First-principles data

Cs2CuFeBr6 (No. 139) | r2SCAN+U+rVV10 | formation enthalpy -1.21 eV/atom
CoRh5Ga4 (No. 123) | r²SCAN | formation enthalpy -0.58 eV/atom
CsIrP (No. 129) | r2SCAN+rVV10 | formation enthalpy -0.64 eV/atom
CaYIn6 (No. 123) | r²SCAN | formation enthalpy -0.47 eV/atom
HfIrCuIn (No. 216) | r²SCAN | formation enthalpy -0.48 eV/atom
ordered Hf0.5Zr0.5Si (No. 11) | r²SCAN | formation enthalpy -0.92 eV/atom
double perovskite Cs2KAgF6 | r²SCAN | formation enthalpy -2.37 eV/atom
double perovskite Sr2ScSbO6 (No. 14) | r²SCAN | formation enthalpy -2.96 eV/atom
Pd2Zn5 (No. 127) | r²SCAN | formation enthalpy -0.33 eV/atom
NaPu4O12 (No. 2) | r2SCAN+U | formation enthalpy -2.59 eV/atom
La3Au4In7 (No. 12) | r²SCAN | formation enthalpy -0.69 eV/atom
RbK2PrV2O8 (No. 164) | r²SCAN | formation enthalpy -2.74 eV/atom
TaNbMn4 (P-3m1) | r²SCAN | formation enthalpy -0.07 eV/atom
Co4InSe8 (No. 216) | r²SCAN | formation enthalpy -0.35 eV/atom
TiCl3 (C2/m) | r2SCAN+U+rVV10 | formation enthalpy -1.90 eV/atom [experiment: TiCl3 (α, BiI3 type, R-3): formation enthalpy = -691 kJ/mol]
NbMnAu2 (No. 123) | r²SCAN | formation enthalpy -0.21 eV/atom
CeSmO2Cl2 (No. 99) | r2SCAN+U | formation enthalpy -3.49 eV/atom
C12H16NiS8 (P1) | r2SCAN+rVV10 | formation enthalpy -0.06 eV/atom
Na2V3F8 (C2/m) | r2SCAN+U | formation enthalpy -2.97 eV/atom
CdCl2-type cadmium bromide | r2SCAN+rVV10 | formation enthalpy -1.05 eV/atom [experiment: formation enthalpy = -314.6 kJ/mol, or -1.087 eV/atom (298 K)]
Cu2PtSn (No. 59) | r²SCAN | formation enthalpy -0.19 eV/atom
TlPuCl5 (C2/c) | r2SCAN+U | formation enthalpy -1.78 eV/atom
CaPd4Sn6 (No. 121) | r²SCAN | formation enthalpy -0.44 eV/atom
RbPbIrBr6 (No. 163) | r2SCAN+rVV10 | formation enthalpy -0.90 eV/atom